Computed values

formula	method	remark	electron barrier height [eV]	hole barrier height [eV]
V(110) (Im-3m)/CoSb3(110) (Im-3) stack	r2SCAN+rVV10 with HSE06 band edges	this method failed a lab check: a barrier's change between two metals on one substrate	0.612	0.182